First-principles data

Sr$_2$Ca$_2$Mg$_2$P$_2$BiSb [Cm, No. 8] by AM05 (remark: doubtful: it includes the strain energy of another functional's geometry) -> enthalpy of formation -0.94 eV per atom
Ba$_3$OS$_2$ [P-3m1, No. 164], +2.4% uniaxial strain along [1-100] by HSE06 -> ⟨ε$_⊥$⟩ -0.800 %
Na$_2$YBiTe$_4$ [P2/m, No. 10], +1% biaxial strain in the (100) plane by PBEsol -> energy difference ΔE with respect to the unstrained lattice 0.945 meV per atom, mean biaxial stress (tension positive) 0.475 GPa
W$_6$B$_3$C [Amm2, No. 38] by r2SCAN (remark: without LO-TO splitting) -> highest optical phonon frequency at Γ 588 cm-1
WPd$_2$ [I4/mmm, No. 139] by r2SCAN -> average volume per atom 15.1 Å3/atom
Ga$_7$As$_6$Sb [I-4m2, No. 119] by rev-vdW-DF2 (remark: doubtful: the gap is so narrow that the bands may be crossed or inverted) -> calculated direct gap E$_g$,dir 0.074 eV
Y$_2$S$_2$Se [Immm, No. 71] by optB88-vdW -> average volume per atom 27.5 Å3/atom
ZnGa$_4$As$_4$S [R3m, No. 160] by AM05 -> hole eff. mass (directional harmonic avg.) 0.110 m_0